tetragonal TaSiP (space group P4/nmm), (100) facet, 5.1 Å slab; r2SCAN+SOC; density of electronic states g(E) within roughly 0.2 eV on either side of the Fermi level: 0.738 states/eV per atom
monoclinic TiAl<sub>6</sub> (space group C2/m), (100) facet, 9.5 Å slab; HSE06; density of electronic states g(E) within roughly 0.2 eV on either side of the Fermi level: 0.428 states/eV per atom
Zr2BTe (space group P63/mmc), (11-20) surface, 5.4 Å film; HSE06; density of electronic states g(E) within roughly 0.2 eV on either side of the Fermi level: 0.323 states/eV per atom
tetragonal TiWN (space group I4<sub>1</sub>md), (110) facet, 7.4 Å slab; r2SCAN+SOC; density of electronic states g(E) within roughly 0.2 eV on either side of the Fermi level: 0.705 states/eV per atom
monoclinic K<sub>2</sub>N<sub>2</sub>Cl (space group C2/m); OFR2; density of electronic states g(E) within roughly 0.2 eV on either side of the Fermi level: 0.540 states/eV per atom
tetragonal RhNi<sub>4</sub>Cu<sub>4</sub> (space group I4/mmm); r2SCAN; density of electronic states g(E) within roughly 0.2 eV on either side of the Fermi level: 1.041 states/eV per atom; spin polarization ratio near the Fermi energy: -58.17 %; maximum local spin moment: 0.636 μB
tetragonal V<sub>5</sub>MnFe<sub>4</sub> (space group P4/mmm); WC; density of electronic states g(E) within roughly 0.2 eV on either side of the Fermi level: 1.195 states/eV per atom; spin polarization ratio near the Fermi energy: 57.04 %; maximum local spin moment: 0.906 μB
tetragonal ThAsS (space group P4/nmm), (101) facet, 7.2 Å slab; r2SCAN+D4; density of electronic states g(E) within roughly 0.2 eV on either side of the Fermi level: 0.426 states/eV per atom
tetragonal MgLaSn (space group I4/mmm), (100) facet, 6.8 Å slab; SOGGA (remark: doubtful); density of electronic states g(E) within roughly 0.2 eV on either side of the Fermi level: 0.965 states/eV per atom
rhombohedral Ag<sub>2</sub>CrBr<sub>6</sub> (space group R-3), free-standing 2D crystal, 2 monolayers; optB88-vdW; density of electronic states g(E) within roughly 0.2 eV on either side of the Fermi level: 1.042 states/eV per atom; spin polarization ratio near the Fermi energy: 21.02 %; maximum local spin moment: 2.871 μB
Cu2HfP2 (space group P-3m1), (10-11) surface, 8.6 Å film; LDA; density of electronic states g(E) within roughly 0.2 eV on either side of the Fermi level: 0.434 states/eV per atom
rhombohedral MgLaPd<sub>4</sub>In<sub>2</sub> (space group R-3m), (11-20) facet, 11.3 Å slab; r2SCAN; density of electronic states g(E) within roughly 0.2 eV on either side of the Fermi level: 0.489 states/eV per atom
CoAgAl2 (space group Fm-3m), (110) surface, 4.2 Å film; TASK; density of electronic states g(E) within roughly 0.2 eV on either side of the Fermi level: 0.668 states/eV per atom
NbPtGe (space group Pnma), (001) surface, 3.7 Å film; PBEsol; density of electronic states g(E) within roughly 0.2 eV on either side of the Fermi level: 0.840 states/eV per atom
orthorhombic V<sub>4</sub>Pd (space group Fmmm), (010) facet, 4.2 Å slab; r2SCAN+D3(BJ)-ATM; density of electronic states g(E) within roughly 0.2 eV on either side of the Fermi level: 1.089 states/eV per atom
tetragonal TaNb<sub>2</sub> (space group I4/mmm), (001) facet, 4.9 Å slab; MS-PBEl; density of electronic states g(E) within roughly 0.2 eV on either side of the Fermi level: 0.926 states/eV per atom
PdGa3 (space group Cmcm), (100) surface, 5.1 Å film; r2SCAN (remark: doubtful); density of electronic states g(E) within roughly 0.2 eV on either side of the Fermi level: 0.390 states/eV per atom
hexagonal SrCu<sub>2</sub>Sn (space group P6<sub>3</sub>/mmc), (11-20) facet, 8.8 Å slab; r2SCAN; density of electronic states g(E) within roughly 0.2 eV on either side of the Fermi level: 0.418 states/eV per atom
monoclinic SrAu<sub>2</sub>Sn<sub>2</sub> (space group P2<sub>1</sub>/m), (100) facet, 9.5 Å slab; MS1 (remark: doubtful); density of electronic states g(E) within roughly 0.2 eV on either side of the Fermi level: 0.510 states/eV per atom
tetragonal MgZrSb (space group P4/nmm); SOGGA; density of electronic states g(E) within roughly 0.2 eV on either side of the Fermi level: 0.278 states/eV per atom; arithmetic mean of the Voigt and Reuss shear moduli: 39.67 GPa; Young's modulus (Voigt–Reuss–Hill average): 101.6 GPa; elastic constant C<sub>11</sub>: 115.3 GPa; elastic constant C<sub>12</sub>: 63.50 GPa; elastic constant C<sub>13</sub>: 43.22 GPa
CrIr (space group P4/mmm); r2SCAN (remark: doubtful: the cells may be in different spin or electronic states, so their differences needn't come from the stated change); density of electronic states g(E) within roughly 0.2 eV on either side of the Fermi level: 0.818 states/eV per atom
rhombohedral YRhAl<sub>4</sub>Ge<sub>2</sub> (space group R-3m), (11-20) facet, 8.2 Å slab; PBEsol; density of electronic states g(E) within roughly 0.2 eV on either side of the Fermi level: 0.376 states/eV per atom
rhombohedral PtAg<sub>2</sub>Cu<sub>4</sub> (space group R3m), (11-20) facet, 5.4 Å slab; HISS; density of electronic states g(E) within roughly 0.2 eV on either side of the Fermi level: 0.260 states/eV per atom
tetragonal Mn<sub>2</sub>FeNi (space group I-4m2), (100) facet, 7.0 Å slab; PBEsol (remark: doubtful); density of electronic states g(E) within roughly 0.2 eV on either side of the Fermi level: 1.348 states/eV per atom; spin polarization ratio near the Fermi energy: -16.09 %; maximum local spin moment: 3.199 μB